Computed values

1. O3 Rb2 Sn2 (space group R$\bar{3}$m), +3.6% shear deformation between [1$\bar{1}$00] and [0001]: SevenNet-l3i5+D3(BJ) (machine-learned potential) strain-induced change in total energy 1.191 meV/atom, τ$_{shear}$ 0.459 GPa
2. magnesium gallium oxide (space group Pnma), +3.38% shear deformation between [100] and [010]: PBEsol strain-induced change in total energy 1.858 meV/atom, τ$_{shear}$ 1.852 GPa
3. URuGa (space group P-62m), +2.25% uniaxial strain along [0001], other dimensions held: PET-OMat-S (machine-learned potential) strain-induced change in total energy 6.416 meV/atom, applied uniaxial stress (σ > 0 for tension) 4.952 GPa
4. O1 Ti6 (space group P$\bar{3}$1c), +3.6% (10$\bar{1}$0) biaxial strain: GFN1-xTB (tight binding) strain-induced change in total energy 31.93 meV/atom, average in-plane normal stress (+ tensile, − compressive) 8.278 GPa